[DFT (LDA)] Hf2ZrSe2S3Te, sheet (remark: doubtful: it includes the strain energy of another functional's geometry): enthalpy of mixing from the two-dimensional end members Hf2ZrS5Te and Hf2ZrSe5Te of the same structure type = -2.112 meV per atom
[DFT (PBE)] Hf2ZrSe3S2Te, 2D form: enthalpy of mixing from the two-dimensional end members Hf2ZrS5Te and Hf2ZrSe5Te of the same structure type = -2.634 meV per atom